* AlSb (F-43m), S on Sb's site, charge +1: DFT (PBEsol) distance from S to Al (the 4 nearest Al) 2.53 Å, stretching force constant between S and Al (the 4 nearest Al) 1.4 eV/Å²